With r2SCAN on r2SCAN+rVV10 geometries, we obtain for intact adsorbed pyridine on a-SiO₂ (4.1 OH/nm²) (areal coverage of 0.69 per square nanometer) (remark: one small patch, and a learned potential made the glass; the surface is metastable, as it has a lower form) an adsorbate-induced vacuum level shift relative to the adsorbate-free surface of -0.08 eV.

With r2SCAN on r2SCAN+rVV10 geometries, we obtain for intact adsorbed Al(NMe2)3 on a-Al₂O₃ (7.2 OH/nm²) (areal coverage of 0.90 per square nanometer) (remark: one small patch, and a learned potential made the glass; the surface is metastable, as it has a lower form; at best metastable, as a reacted form is lower; a bond of the surface opens) an adsorbate-induced vacuum level shift relative to the adsorbate-free surface of -0.35 eV.